formula & system & functional & remark & defect segregation energy, E_seg, from the CoSi₂ bulk to the boundary (negative for attraction) [eV] \\
\hline
diffusion of the pair of substitutional S and a vacancy on Co sites along the coincidence interface of Si-terminated CoSi2(111) with Ta-terminated WC-type TaN(0001) & 7:12 coincidence cell, rotation angle 10.9°, TaN strained by -2.2% and -2.2% & r2SCAN & this method missed its lab check; an idealized interface; the defect's lowest form includes an antisite, and might come apart & -1.31 \\
diffusion of the Si self-interstitial along the coincidence interface of Si-terminated CoSi2(111) with two sheets of graphene & matched at 3:7 surface cells, rotated by 10.9°, graphene strained by 0.1% and 0.1% & RPBE+D4 & the same calculation in r2SCAN missed its lab check; an idealized interface; the defect's lowest form includes an antisite, and might come apart; its electronic state is unsure; its dispersion energy is unsure & -1.57 \\